Q: What does GAM give for neutral v_In (site 6 of 7) in In7GaTe2Se6 in P3m1 (calculated in a cell of 48 atoms) (remark: doubtful)?
A: The M_tot per cell is 0.334 μB and the maximum spin magnetic moment on a single atom is 0.019 μB.

Q: What does rVV10 give for neutral v_H in PH4Br in P4/nmm (calculated in a cell of 48 atoms)?
A: The M_tot per cell is 1 μB and the maximum spin magnetic moment on a single atom is 0.137 μB.

Task: estimate the r2SCANh result for Re_Hg in tiemannite (HgSe) (1 out of 16) (remark: doubtful).
Answer: M_tot per cell 1 μB and maximum spin magnetic moment on a single atom 0.760 μB

Q: What does BEEF-vdW give for Sr substituting for Y in beta-Y2Si2O7 in C2/m (1 in 6)?
A: The M_tot per cell is 0.995 μB and the maximum spin magnetic moment on a single atom is 0.162 μB.

Task: estimate the PBEsol result for Hg_In in Ba2RuInO6 in Fm-3m (1 out of 4) (remark: not the ground state).
Answer: M_tot per cell 11 μB and maximum spin magnetic moment on a single atom 1.619 μB

Q: What does r2SCAN+rVV10 give for Y_V (5-fold site) in V2O5 in P-1 (1 out of 8)?
A: The M_tot per cell is 0.000 μB and the maximum spin magnetic moment on a single atom is 0.304 μB.

Task: estimate the LDA result for Sn_In (site 4 of 6) in In3GaSe2S2 in P3m1 (1 out of 18) (remark: doubtful).
Answer: M_tot per cell 0.000 μB and maximum spin magnetic moment on a single atom 0.000 μB

Q: What does TASK give for Cd_Tl in TlTaF6 in R-3 (1 out of 4)?
A: The M_tot per cell is 1 μB and the maximum spin magnetic moment on a single atom is 0.476 μB.

Q: What does r2SCAN+D4 give for Sb_Mg in Mg6SiO8 in Fm-3m (1 out of 12) (remark: doubtful: the moment doesn't fit the electron count, so bands are partly filled on this k-mesh)?
A: The M_tot per cell is 0.625 μB and the maximum spin magnetic moment on a single atom is 0.124 μB.

Task: estimate the PBEsol result for Cd_Sc in Y2ScN3 in Cmc21 (dopant: Cd, 25%) (remark: doubtful).
Answer: M_tot per cell 0.388 μB and maximum spin magnetic moment on a single atom 0.062 μB

Q: What does r2SCAN+rVV10 give for As_S (2-fold site) in stibnite Sb2S3 (1 out of 24)?
A: The M_tot per cell is 1 μB and the maximum spin magnetic moment on a single atom is 0.460 μB.

Q: What does HSE06 give for Sb_Se in Ag3NO3Se in R3c (1 out of 4) (remark: doubtful)?
A: The M_tot per cell is 0.250 μB and the maximum spin magnetic moment on a single atom is 0.086 μB.

Task: estimate the PBEsol result for Nb substituting for Si in Si2N2O in Cmc21 (1 in 16).
Answer: M_tot per cell 1 μB

Task: estimate the PBEsol result for Al substituting for Mn in Mg2MnO3 in Immm (1 in 6) (remark: doubtful: it relaxed to a cell whose proportions differ from the given one's by over 8%).
Answer: M_tot per cell 4.45 μB and maximum spin magnetic moment on a single atom 4.068 μB

Q: What does N12 give for Sb_Zn (site 1 of 8) in Zn2STe in P3m1 (1 out of 24) (remark: doubtful: the moment doesn't fit the electron count, so bands are partly filled on this k-mesh)?
A: The M_tot per cell is 0.500 μB and the maximum spin magnetic moment on a single atom is 0.094 μB.

Task: estimate the mBEEF result for Zn_Si in spinel Mg2SiO4 (1 out of 8).
Answer: M_tot per cell 2 μB and maximum spin magnetic moment on a single atom 0.279 μB